Calculations on Cl solute atom at a CSL interface of Cu(111) and Ru(0001) (0.72 nm² of interface per solute atom, supercell with 13:12 surface cells, rotation angle 16.1°, in-plane strains in Ru of -2.7% and -2.7%) with r2SCAN meta-GGA (remark: this method missed its lab check; an idealized interface, with no sites tried inside the Ru; the conductor would break within itself first) yield a Rice-Wang change in work of separation per solute atom, solute on the Ru fracture surface (negative if embrittling) of -3.59 eV and a W_sep(segregated) − W_sep(clean), solute on the Ru free surface of -0.80 J/m2.
With DFT (PBEsol), we obtain for Mg substituting for Cu at the (211) twin boundary in θ-CuAl₂ (areal solute density 1/0.74 nm⁻²) (remark: not checked against measurements; a lower, rearranged form isn't counted) an effect of solute on work of separation, per solute atom, Rice-Wang (positive = cohesion-enhancing, negative = embrittling), ground-state solute site on either fracture surface of -0.87 eV.
Calculations on sigma-9 (221)[1-10] symmetric tilt grain boundary in bcc Mo containing N (areal solute density 1/0.89 nm⁻²) with RPBE (remark: only its sign in r2SCAN was checked against measurements) yield a solute-induced change in the work of separation per solute atom in the Rice-Wang model, solute staying where cleavage leaves it (negative = embrittling) of -0.10 eV.
With RPBE, we obtain for O at the coincidence interface of Cu(111) with Ti-terminated TiN(111) (one solute atom per 0.66 nm², matched at 4:3 surface cells, rotated by 30°, TiN strained by -2.4% and -2.4%) (remark: the same calculation in r2SCAN missed its lab check; an idealized interface, with no sites tried inside the TiN; the conductor would break within itself first) a Rice-Wang change in work of separation per solute atom, solute on the Cu fracture surface (negative if embrittling) of 1.04 eV.
With DFT (PBEsol), we obtain for N at the Σ3 (111)[1-10] symmetric tilt grain boundary in bcc W (one solute atom per 0.70 nm²) (remark: only its sign in r2SCAN was checked against measurements) an effect of solute on work of separation, per solute atom, Rice-Wang (positive = cohesion-enhancing, negative = embrittling), ground-state solute site on either fracture surface of 0.24 eV.
Calculations on the Ti-doped Σ17(410)[001] symmetric tilt grain boundary in fcc Cu (areal solute density 1/0.79 nm⁻²) with DFT (PBEsol) (remark: only its sign in r2SCAN was checked against measurements) yield an effect of solute on work of separation, per solute atom, Rice-Wang (positive = cohesion-enhancing, negative = embrittling), ground-state solute site on either fracture surface of 0.52 eV.
Calculations on Sb substituting for Si at the coincidence interface of C54 TiSi2(001) with Si-terminated 3C-SiC(111) (solute coverage of one atom per 0.59 nm², surface unit cells matched 3:7, relative rotation 10.7°, 1.6% and 1% strain on SiC, a < b < c setting) with RPBE (remark: the same calculation in r2SCAN missed its lab check; an idealized interface, with no sites tried inside the SiC) yield a Rice-Wang change in work of separation per solute atom, solute on the TiSi₂ fracture surface (negative if embrittling) of -1.34 eV.
With r2SCAN meta-GGA, we obtain for Ni at the coincidence interface of Cu(111) with bcc Ta(110) (one solute atom per 0.78 nm², matched at 14:10 surface cells, rotated by 10.2°, Ta strained by 3.1% and -2.7%) (remark: this method missed its lab check; an idealized interface, with no sites tried inside the Ta; the conductor would break within itself first) a Rice-Wang change in work of separation per solute atom, solute on the Ta fracture surface (negative if embrittling) of 0.05 eV and a W_sep(segregated) − W_sep(clean), solute on the Ta free surface of 0.01 J/m2.